Simulation summary

r²SCAN ΔSCF on HSE06 geometries predicts that a Si atom (bonded to 4 O at 1.53 to 1.69 Å; 1.5 Å from the defect's centre; 8.0 Å into the amorphous SiO2 from the interface) at an O dangling bond (backed by one Si) (charge -1; 7.5 Å into the amorphous SiO2 from the interface) in a stack of SiO2/Si(001) (model 4) (remark: atoms' shifts narrowly missed their lab check; one small model of the interface; the frozen core made Si's shifts 12% too large in test molecules) has a ΔE_B(Si 2p) relative to the same atom in the defect-free system of -2.82 eV.